DFT results

amorphous Si3N4 surface with 4.3 NH2 nm⁻² and 4.3 NH nm⁻², reaction N-H* + Ru(cymene)(chd) → N-Ru(cymene)(chd·H)* (Ru(cymene)(chd) = (1,3-cyclohexadiene)(p-cymene)ruthenium), 1.16 nm² surface unit cell, gas-phase pressure of 10 Pa by transition-state theory on optB88-vdW//r²SCAN+rVV10 (remark: r2SCAN+rVV10 missed its lab check on sticking probabilities; a lower path may exist; crowded by its periodic images; its edge-sharing tetrahedra may be unusually reactive; one patch of a glass that a learned potential made; the product can fall back, so it assumes a further step that takes 1 s; the slab has a lower form) → log10(r_net / s⁻¹) per site at 150 °C, competing reactions neglected -9.3, log10(r_net / s⁻¹) per site at 250 °C, competing reactions neglected -10.4, log10(r_net / s⁻¹) per site at 350 °C, competing reactions neglected -11.1, log10(r_net / s⁻¹) per site at 450 °C, competing reactions neglected -11.6
amorphous SiO2 with 4.1 OH/nm², reaction O-H* + Mo(cht)(CO)3 → O-Mo(CO)3(cht·H)* (Mo(cht)(CO)3 = tricarbonyl(cycloheptatriene)molybdenum) at a full inhibitor layer of acetic acid (bound by AcOH + OH* → C2H3O2* + H2O; 3.4 per nm²), less one molecule per cell,, 1.45 nm² surface unit cell, gas-phase pressure of 10 Pa by transition-state theory on HSE06-D3(BJ)//r²SCAN+rVV10 (remark: not checked against measurements; one patch of a glass that a learned potential made; the product can fall back, so it assumes a further step that takes 1 s; the slab has a lower form; with estimated vibrations) → log10(r_net / s⁻¹) per site at 150 °C, competing reactions neglected -10.9, log10(r_net / s⁻¹) per site at 250 °C, competing reactions neglected -11.5, log10(r_net / s⁻¹) per site at 350 °C, competing reactions neglected -11.9
bare Ru(0001) surface, reaction Hf(MeCp)2Me(OMe) → C14H19HfO* + H* (by C-H scission; Hf(MeCp)2Me(OMe) = methoxo(methyl)bis(methylcyclopentadienyl)hafnium) at a full inhibitor layer of butanal (bound by butanal → C4H7O* + ½ H2; 3.8 per nm²), less one molecule per cell,, 1.57 nm² surface unit cell, gas-phase pressure of 10 Pa by transition-state theory on optB88-vdW//r²SCAN+rVV10 (remark: not checked against measurements; assumes that the H is carried off; with estimated vibrations) → log10(r_net / s⁻¹) per site at 150 °C, competing reactions neglected -1.2, log10(r_net / s⁻¹) per site at 250 °C, competing reactions neglected -1.8, log10(r_net / s⁻¹) per site at 350 °C, competing reactions neglected -2.2
bare Cu(111) surface, reaction pyridine → C5H4N* + H* (by C-H scission), 0.88 nm² surface unit cell, gas-phase pressure of 10 Pa by transition-state theory on rev-vdW-DF2//r²SCAN+rVV10 (remark: this method missed its lab check on sticking probabilities; assumes that the H is carried off) → log10(r_net / s⁻¹) per site at 150 °C, competing reactions neglected -3.3, log10(r_net / s⁻¹) per site at 250 °C, competing reactions neglected -2.6, log10(r_net / s⁻¹) per site at 350 °C, competing reactions neglected -2.1, log10(r_net / s⁻¹) per site at 450 °C, competing reactions neglected -1.7
amorphous HfO2 with 6.7 OH/nm², reaction [C6H6N]* + Hf(MeCp)2Me2 → Me* + [C6H6N]Hf(MeCp)2Me (Hf(MeCp)2Me2 = dimethylbis(methylcyclopentadienyl)hafnium) at a full inhibitor layer of aniline (bound by aniline + OH* → C6H6N* + H2O; 4.2 per nm²), 1.19 nm² surface unit cell, gas-phase pressure of 10 Pa by transition-state theory on rev-vdW-DF2//r²SCAN+rVV10 (remark: not checked against measurements; a higher saddle may lie on the way; crowded by its periodic images; from a constrained structure, not a true saddle; one patch of a glass that a learned potential made; with estimated vibrations) → log10(r_net / s⁻¹) per site at 150 °C, competing reactions neglected -24.6, log10(r_net / s⁻¹) per site at 250 °C, competing reactions neglected -20.5, log10(r_net / s⁻¹) per site at 350 °C, competing reactions neglected -17.7
bare TiN(100), reaction Hf(NMe2)4 → C8H23HfN4* + H* (by C-H scission, on the surface's metal atoms; Hf(NMe2)4 = tetrakis(dimethylamido)hafnium) at a full inhibitor layer of butylphosphonic acid (bound by BuPO3H2 → PC4H10O3* + ½ H2; 5.6 per nm²), less one molecule per cell,, 1.78 nm² cell, gas at 10 Pa by transition-state theory on rev-vdW-DF2//r²SCAN+rVV10 (remark: not checked against measurements; from a constrained structure, not a true saddle; the final products' energy is unknown; with estimated vibrations) → log10(r_net / s⁻¹) per site at 150 °C, competing reactions neglected -48.5, log10(r_net / s⁻¹) per site at 250 °C, competing reactions neglected -40.7, log10(r_net / s⁻¹) per site at 350 °C, competing reactions neglected -35.3
amorphous Al2O3 with 7.2 OH/nm², reaction O-[C4H12NSi]* + Ru(EtCp)2 → O-Ru(EtCp)* + [C4H12NSi]EtCp (Ru(EtCp)2 = bis(ethylcyclopentadienyl)ruthenium) at a full inhibitor layer of bis(dimethylamino)dimethylsilane (bound by SiMe2(NMe2)2 + H* → SiC4H12N* + C2H7N; 1.8 per nm²), 1.11 nm² surface unit cell, gas-phase pressure of 10 Pa by transition-state theory on r²SCAN+rVV10 (remark: not checked against measurements; from a constrained structure, not a true saddle; one patch of a glass that a learned potential made; the final products' energy is unknown; the slab has a lower form; with estimated vibrations) → log10(r_net / s⁻¹) per site at 150 °C, competing reactions neglected -67.1, log10(r_net / s⁻¹) per site at 250 °C, competing reactions neglected -54.7, log10(r_net / s⁻¹) per site at 350 °C, competing reactions neglected -46.3
bare W(110) surface, reaction Et2S → C4H9S* + H* (by C-H scission; Et2S = diethyl sulfide), 1.13 nm² surface unit cell, gas-phase pressure of 10 Pa by transition-state theory on optB88-vdW//r²SCAN+rVV10 (remark: r2SCAN+rVV10 missed its lab check on sticking probabilities) → log10(r_net / s⁻¹) per site at 150 °C, competing reactions neglected 4.3, log10(r_net / s⁻¹) per site at 250 °C, competing reactions neglected 4.4, log10(r_net / s⁻¹) per site at 350 °C, competing reactions neglected 4.3, log10(r_net / s⁻¹) per site at 450 °C, competing reactions neglected 4.3
bare Mo(110), reaction Si(nBu)(OH)3 → Si(nBu)(OH)2* + OH* (Si(nBu)(OH)3 = butyltrihydroxysilane), 1.12 nm² cell, gas at 10 Pa by transition-state theory on r²SCAN+rVV10 (remark: this method missed its lab check on sticking probabilities; the product can fall back, so it assumes a further step that takes 1 s) → log10(r_net / s⁻¹) per site at 150 °C, competing reactions neglected 4.3, log10(r_net / s⁻¹) per site at 250 °C, competing reactions neglected 4.3, log10(r_net / s⁻¹) per site at 350 °C, competing reactions neglected 4.2, log10(r_net / s⁻¹) per site at 450 °C, competing reactions neglected 2.2
amorphous Ta2O5 with 4.7 OH/nm², reaction Ru(acac)3 → Ru(acac)2* + acac* (Ru(acac)3 = tris(acetylacetonato)ruthenium), 1.27 nm² surface unit cell, gas-phase pressure of 10 Pa by transition-state theory on r²SCAN+rVV10 (remark: this method missed its lab check on sticking probabilities; a lower path may exist; crowded by its periodic images; one patch of a glass that a learned potential made; other bonds change too; the product can fall back, so it assumes a further step that takes 1 s; the saddle may be that of another motion; the slab has a lower form; with estimated vibrations) → log10(r_net / s⁻¹) per site at 150 °C, competing reactions neglected -22.6, log10(r_net / s⁻¹) per site at 250 °C, competing reactions neglected -18.5, log10(r_net / s⁻¹) per site at 350 °C, competing reactions neglected -18.0, log10(r_net / s⁻¹) per site at 450 °C, competing reactions neglected -17.9
amorphous TiO2 with 4.1 OH/nm², reaction [C4H9O3P]H* + MoCl5 → [C4H9O3P]MoCl4* + HCl at a full inhibitor layer of butylphosphonic acid (bound by BuPO3H2 + OH* → PC4H10O3* + H2O; 3.4 per nm²), less one molecule per cell,, 1.46 nm² surface unit cell, gas-phase pressure of 10 Pa by transition-state theory on optB88-vdW//r²SCAN+rVV10 (remark: not checked against measurements; from a constrained structure, not a true saddle; one patch of a glass that a learned potential made; the products lie above the transition state; the reference layer relaxed to a lower form; with estimated vibrations) → log10(r_net / s⁻¹) per site at 250 °C, competing reactions neglected 4.1, log10(r_net / s⁻¹) per site at 400 °C, competing reactions neglected 3.4, log10(r_net / s⁻¹) per site at 550 °C, competing reactions neglected 2.5